{"formula": "MoCo2Ni", "sg": "I-4m2", "case": "(100) surface, 5.3 Å film", "xc": "PET-OMat-S (machine-learned potential)", "γ_surf [J/m2]": 2.82}
{"formula": "(311) L12 Fe₃Ga surface", "case": "d_slab = 4.3 Å", "xc": "r2SCAN", "γ_surf [J/m2]": 2.09}
{"formula": "monoclinic ScBi₂SbTe₆", "sg": "Pm, No. 6", "xc": "r2SCAN+D3(BJ)", "hole conductivity effective mass (directional harmonic mean) [m_0]": 0.229}
{"formula": "triclinic K₇RbPd₄S₄Se₄", "sg": "P1, No. 1", "xc": "PBEsol", "average volume per atom [A^3/atom]": 25.2}
{"formula": "InMnF3", "sg": "C2/m", "case": "(100) surface, 21.6 Å film", "xc": "r2SCAN+rVV10", "remark": "not the ground state", "maximum site-projected spin moment [μB]": 4.362}
{"formula": "Sr2Ga2Al", "sg": "C2/m", "case": "Ge substituting for Ga (9-fold site), 1 in 12", "xc": "PBEsol", "N(E) within ~0.4 eV of E_F [states/eV per atom]": 0.490}
{"formula": "(112̄0) rhombohedral ordered InP₀.₂₅As₀.₇₅ surface", "sg": "R3̄m, No. 166", "case": "d_slab = 9.9 Å", "xc": "LDA", "N(E) within ~0.2 eV of E_F [states/eV per atom]": 0.457}
{"formula": "Rb2MnHgCl6", "sg": "Fm-3m", "case": "(100) surface, 7.2 Å film", "xc": "HISS", "remark": "not the ground state; doubtful: the run may have ended in a false, metastable or unconverged electronic or spin state", "maximum site-projected spin moment [μB]": 3.498}
{"formula": "(112̄0) trigonal CoAuIn₃ surface", "sg": "P3m1, No. 156", "case": "d_slab = 6.7 Å", "xc": "HISS", "electron work function [eV]": 4.43}
{"formula": "monoclinic BaTiV₂O₈", "sg": "C2/m, No. 12", "xc": "HISS+SOC", "theoretical E_g^dir [eV]": 4.620}
{"formula": "tetragonal HfV₂H₄", "sg": "I4₁/a, No. 88", "case": "Ni_V, Ni doping level: 12.5%", "xc": "PBEsol", "N(E) within ~0.4 eV of E_F [states/eV per atom]": 0.459}
{"formula": "CaMg5Pt6", "sg": "Cmmm", "xc": "PBEsol", "lowest zone-center optical phonon frequency (negative if imaginary) [1/cm]": 76.62}
{"formula": "BN", "sg": "F-43m", "case": "Cl substituting for N, 1 in 16", "xc": "TASK", "reflectivity R(λ = 589 nm) [%]": 13.90, "n(589 nm)": 1.764, "optical constant k at λ = 589 nm": 0.746, "n(193 nm)": 2.145, "optical constant k at λ = 193 nm": 0.093}
{"formula": "In3Ga2As3Sb2", "sg": "F222", "xc": "PBEsol", "remark": "doubtful: it relaxed to a cell whose proportions differ from the given one's by over 8%", "average volume per atom [A^3/atom]": 28.4}
{"formula": "Ta5Pt", "sg": "C2/m", "case": "(100) surface, 14.4 Å film", "xc": "EAM (force field)", "γ_surf [J/m2]": 2.54}
{"formula": "monoclinic K₂Li₂ZrTe₄", "sg": "C2, No. 5", "case": "Y_Zr, 1/4 substitution", "xc": "r2SCAN", "remark": "doubtful", "net magnetic moment of the simulation cell (spin only) [μB]": 0.221, "maximum site-projected spin moment [μB]": 0.044}
{"formula": "trigonal Hf₃Au₂CuAl₃", "sg": "P31m, No. 157", "case": "neutral Au_Al, 27-atom host supercell", "xc": "r2SCAN-L", "N(E) within ~0.4 eV of E_F [states/eV per atom]": 0.388}
{"formula": "trigonal IrAg₂CuAl₄", "sg": "P3m1, No. 156", "case": "neutral Oᵢ, 32-atom supercell, elemental reference states", "xc": "vdW-DF-C09", "remark": "doubtful: it includes the strain energy of another functional's geometry", "energy of formation [eV]": -2.38}
{"formula": "(100) tetragonal HfTaNb surface", "sg": "I4mm, No. 107", "case": "d_slab = 6.7 Å", "xc": "r2SCAN+SOC", "electron work function [eV]": 3.46}
{"formula": "(0001) rhombohedral V₄Mo₃ surface", "sg": "R3̄m, No. 166", "case": "d_slab = 12.4 Å", "xc": "r2SCAN+SOC", "electron work function [eV]": 3.89}
{"formula": "(010) orthorhombic Li₂TlCl₃ surface", "sg": "Immm, No. 71", "case": "d_slab = 5.1 Å", "xc": "PBEsol", "EA [eV]": 2.42}
{"formula": "(110) tetragonal Ti₂CO surface", "sg": "I4₁/amd, No. 141", "case": "d_slab = 7.5 Å", "xc": "SCAN+rVV10", "N(E) within ~0.2 eV of E_F [states/eV per atom]": 0.446}
{"formula": "(101̄0) hexagonal Y₂RhGa₃ surface", "sg": "P6₃/mmc, No. 194", "case": "d_slab = 9.4 Å", "xc": "r2SCAN+rVV10", "γ_surf [J/m2]": 1.33}
{"formula": "monoclinic Si₂C₃", "sg": "Cm, No. 8", "case": "neutral V_Si (site 4 of 4), 50-atom host supercell", "xc": "r2SCAN", "mean outward displacement of first-shell atoms from the defect site [angstrom]": 0.212, "maximum host-atom displacement Δr_max [angstrom]": 0.281}